GGA-PBEsol predicts that Pd<sub>3</sub>Ti in Pm-3m (at the lattice parameters of Pd<sub>3</sub>Sn) has an average Fermi velocity of 2.258 10⁵ m/s. GGA-PBEsol predicts that GaN<sub>2</sub>Sc in P3m1 (under 10 GPa pressure) has a volume strain ε<sub>V</sub> of -5.674 %. DFT-LDA predicts that Se<sub>2</sub>SnZn in P-4m2 (remark: doubtful: the cell is unstable against strain in DFT) has a C11 of 55.47 GPa, a C12 of 29.39 GPa, a C13 of 49.23 GPa, a C33 of 85.32 GPa and a C44 of -79.81 GPa. PET-OMAD-S (machine-learned potential) gives chalcopyrite AlGaP<sub>2</sub> a formation energy of -0.5 eV atom⁻¹. WC predicts that Al<sub>3</sub>RhRu<sub>2</sub> in P-3m1 (remark: doubtful) has a DOS within ~0.4 eV of E<sub>F</sub> of 0.501 states/eV per atom. GGA-PBEsol gives ScInN2 in P-4m2 (-0.5% biaxial strain in the (001) plane) an average volume per atom of 15 A^3/atom. GGA-PBEsol predicts that purple gold (Al<sub>2</sub>Au) (-1% isotropic strain within the (001) plane) has a resistivity–mean free path product in the basal plane of 10.17 10⁻¹⁶ Ω m², a ρλ figure of merit for c-axis transport of 9.547 10⁻¹⁶ Ω m², an energy difference ΔE with respect to the unstrained lattice of 1.261 meV/atom and an average in-plane normal stress (+ tensile, − compressive) of -1.147 GPa. GGA-PBEsol predicts that CuNiRu<sub>2</sub> in P3m1 has an orientationally averaged ρλ figure of merit of 6.942 10⁻¹⁶ Ω m², a resistivity–mean free path product in the basal plane of 6.409 10⁻¹⁶ Ω m², a ρλ figure of merit for c-axis transport of 8.328 10⁻¹⁶ Ω m², a Hill-averaged Poisson ratio of 0.316, a polycrystalline longitudinal elastic wave velocity v<sub>l</sub> of 5.971 km s⁻¹ and a transverse wave speed c<sub>T</sub> in a polycrystalline solid of 3.095 km s⁻¹. AM05 gives TiTaMo2 in P4mm a DOS within ~0.2 eV of E<sub>F</sub> of 1.009 states/eV per atom and an average Fermi velocity of 4.521 10⁵ m/s. HSE06@PBE gives Al<sub>3</sub>AsSb<sub>2</sub> in P3m1 (uniaxially strained by +3% along [0001]) a calculated smallest direct gap of 0.975 eV. PET-OMat-S+D3(BJ) (machine-learned potential) gives Al<sub>3</sub>As<sub>2</sub>P in P3m1 (-2% isotropic strain within the (10-10) plane) a mean κ<sub>lat</sub> (T = 300 K) of 45.85 W/mK, a lattice thermal conductivity κ<sub>⊥</sub> (normal to c) at 300 K of 50.59 W/mK, a κ<sub>L</sub> along the c axis at 300 K of 36.37 W/mK and an average κ<sub>L</sub> at 300 K (isotopically pure) of 45.85 W/mK. GGA-PBEsol predicts that Au<sub>2</sub>CuY<sub>3</sub> in P-3m1 has a polycrystalline longitudinal elastic wave velocity v<sub>l</sub> of 3.852 km s⁻¹, a transverse wave speed c<sub>T</sub> in a polycrystalline solid of 1.951 km s⁻¹ and a Debye temperature from elastic constants of 233.4 K.